First-principles data

MACE-MPA-0 (machine-learned potential) run on rhombohedral SrCaNiZn (R3m, no. 160) finished: bulk modulus = 26 GPa
MS1 run on tetragonal WRh2Cu (I4/mmm, no. 139) (remark: doubtful: it includes the strain energy of another functional's geometry) finished: formation energy = -0.2 eV per atom